With optB88-vdW, we obtain for WMn3Te8 (R-3m) (remark: doubtful: it includes the strain energy of another functional's geometry) a formation energy of -0.03 eV/atom.

With TPSS, we obtain for TiPt7 (Fm-3m) (remark: doubtful: it includes the strain energy of another functional's geometry) a formation energy of -0.41 eV/atom.

Calculations on Zn2Pb2GeO8 (C2/m) with GGA-PBEsol yield a formation energy of -1.18 eV/atom.

Calculations on Zr2MoSb (P4/mmm) with RPA@r2SCAN yield a formation energy of -0.41 eV/atom.

With r2SCAN+D3(BJ), we obtain for V2Zr2Se7Te (Pm) a formation energy of -1.10 eV/atom.

Calculations on La2MnCuSi4 (Amm2) with LDA (remark: doubtful: it includes the strain energy of another functional's geometry) yield a formation energy of -0.55 eV/atom.

With PET-OMat-S (machine-learned potential), we obtain for V2Mn3Al (P4/mmm) a formation energy of -0.31 eV/atom.

Calculations on AlGaSSe2 (Pmm2) with SG4 yield a formation energy of -0.67 eV/atom.